Crystal  Space group  Case  Theory  Remark  Electron effective mass m* [m0]  measured
6H-SiC  P63mc  -0.8% (0001) biaxial strain  DFT (PBE)  -  0.50  unstrained SiC (6H, P63mc): electron mass = 0.69 m_e
elpasolite Rb2KScF6  Fm-3m  -  DFT (r2SCAN)  -  0.53  -
HfPtS4  P2/m  -  rVV10  -  0.43  -
Sr2MnO4  I4/mmm  +2% uniaxial strain along [110], other dimensions held  DFT (r2SCAN)  doubtful  0.38  -
cubic WO3  -  -3% strain applied along the [001] axis  DFT (PBEsol)  doubtful  0.23  unstrained WO3 (P21/c): electron mass = 0.9 m_e (298 K, approximate value)
SnSe  -  sheet, +1% biaxial strain in its plane  DFT (PBE)  doubtful  0.13  -
In2Al2S3Se  Pm  +1.5% (010) biaxial strain  DFT (PBEsol)  doubtful  0.36  -
Ag6STeI2  C2  under uniaxial strain of -2.25% in the [001] direction, other dimensions fixed  DFT (PBE)  -  0.09  -
GeSi3O8  Pmmm  (001) biaxial strain, ε_∥ = +2.4%, ε_⊥ = 0  DFT (PBEsol)  -  0.37  -
Cs2Pb2Cl3I3  Pmm2  external pressure of 1 GPa  DFT (PBEsol)  -  0.24  -
Sr2OCl2  Cmmm  -  DFT (r2SCAN)  -  0.62  -
SbSeI  Pnma  +0.5% strain applied along the [100] axis  PBE+D3(BJ)  -  0.26  -